First-principles data

| formula | space group | system | functional | remark | result |
|---|---|---|---|---|---|
| delafossite ScAgO₂ | - | - | MS2 | - | directional harmonic mean hole mass ⟨1/m_h*⟩⁻¹ 0.645 m_e |
| ordered Sn₀.₅Ge₀.₅O₂ | #65 | ε_[010] = -0.75%, uniaxial | GGA-PBE | without LO-TO splitting | top zone-centre optical mode 754 cm⁻¹ |
| Cu-Ag-In-Sn compound CuAgInSn | #156 | +3% equibiaxial strain in (10-10) | MACE-MPA-0 (machine-learned potential) | - | V/N 23.0 Å³ per atom |
| Hg3SeTe2 | P-3m1 | on the lattice of Pb3SeTe2 | MACE-MPA-0 (machine-learned potential) | without LO-TO splitting | top zone-centre optical mode 57 cm⁻¹ |